| formula | symmetry | case | functional | remark | magnetic moment [μB/atom] |
|---|---|---|---|---|---|
| MnP-type FeAs | Pnma | (001) surface, thickness t = 11.8 Å | DFT-PBEsol | not the ground state | 0.42 |